Computed values

crystal, space group, case, theory, remark, result, expt.
In2GaP3 (indium gallium phosphide), Imm2, "(100) surface, 4.0 Å thick", HSE06@PBE, -, ionization potential 5.9 eV, -
Cu2FeGeS4, I-42m, "neutral Fe-on-Ge antisite, 32-atom cell, from the pure elements", PET-OMat-S (machine-learned potential), not the ground state, formation energy E_f 0.4 eV, -
rutile VO2, P42/mnm, "(100) surface, 6.8 Å film", DFT (PBEsol), -, specific surface energy 0.8 J/m², -
4H-plumbous iodide, P63mc, "isolated sheet, 2-layer slab", r2SCAN+rVV10, -, EA 3.7 eV, -
TiSiN2O, Cc, -, DFT (PBEsol), doubtful, harmonic mean of the directional hole effective masses 2.186 mₑ, -
ZrGa2-type TiAl2, -, "(010) surface, 12.1 Å thick", DFT (PBEsol), -, vacuum work function 4.3 eV, -
CrNb2CN2, Imm2, "(010) surface, 6.5 Å thick", r2SCAN meta-GGA, -, D(E) averaged from about 0.2 eV below to about 0.2 eV above EF 0.400 states/eV per atom; electron spin polarization in an energy window around EF 23.28 %; largest local spin magnetic moment μ_spin 3.091 μ_B, -
ordered In0.75Ga0.25Se, -, "tin at the indium position (Sn_{In}) (site 3 of 3) in a sheet, 16.7% Sn substitution", DFT (PBE), -, calculated largest Eg near the Fermi energy 1.118 eV; calculated HOMO-LUMO gap 0.000 eV, -
ordered Ga0.75Al0.25As, P1, "neutral arsenic antisite on the gallium site (As_{Ga}) (site 2 of 3), +1% biaxial strain in the (001) plane (cubic {311}), 32-atom supercell", HSE06@PBE, -, calculated largest Eg near the Fermi energy 0.788 eV; calculated HOMO-LUMO gap 0.788 eV, "Ga0.75Al0.25As (alloy, F-43m): band gap = 1.81 eV (film, 300 K, direct, reflectivity)"
ordered Mg0.5Zn0.5O, R3m, "(11-20) surface, 4.9 Å thick", DFT (PBE), -, specific surface energy 1.1 J/m², -
galena (lead monosulfide), -, -, DFT (PBEsol), -, polycrystalline longitudinal elastic wave velocity vl 3.642 km s⁻¹; transverse elastic wave velocity in the polycrystal 2.041 km s⁻¹; Debye temperature (elastic) 229.2 K, "longitudinal speed of sound = 3460 m/s (NaCl type), transverse speed of sound = 1910 m/s (NaCl type), Debye temperature = 227 K (200 K, calorimetric)"
InGaAlSb3 (indium gallium aluminum antimonide), Imm2, "(010) surface, 4.4 Å thick", DFT (PBEsol), -, mean distance to the closest neighbouring atom 2.650 Å; z_max − z_min of the slab's atomic positions 3.648 Å; min. internuclear distance 2.604 Å, -
Ga3Nb3N8 (gallium niobium nitride), Pm, -, PBE0, -, calculated bandgap 3.4 eV, -
Li2ZrWO6, R3, "Mo substituting for W, 1 in 4", HSE06@PBE, -, calculated largest Eg near the Fermi energy 4.681 eV; calculated HOMO-LUMO gap 4.681 eV, -
CdI2-type magnesium dibromide, -, "isolated sheet, 1 ML", PET-OMat-S+D3(BJ) (machine-learned potential), -, cleavage energy Ecl 0.2 J/m², -
ordered Sn0.5Si0.5O2, C2, "(100) surface, 10.0 Å thick", DFT (PBE), -, specific surface energy 1.3 J/m², -